DFT results

We ran r²SCAN+rVV10 on ZnRbSb (P-6m2) and found that its mean atomic volume is 33 Å³ per atom. When VPt2Al4 (R-3m) is calculated with r2SCAN meta-GGA, the crystal density is 8.43 g/cm^3, the cohesive energy is 5.26 eV atom⁻¹ and the N(E_F) is 0.359 per eV per atom. When WSnCoO6 (Pbcn) is calculated with r²SCAN+U+rVV10, the calculated minimum direct energy gap is 2.09 eV. When Nb8Ta7CrS8 (P4mm) is calculated with r²SCAN+rVV10, the mean atomic volume is 17 Å³ per atom.